First-principles data

AlGaIn₂O₆ (P1), neutral vacant O site (next to 3 In), 30-atom cell, from the pure elements / PBEsol / ΔEf 2.62 eV
3R-MoSe₂, sheet, 2 layers / vdW-DF-C09 (remark: doubtful) / valence band maximum below the vacuum level 5.29 eV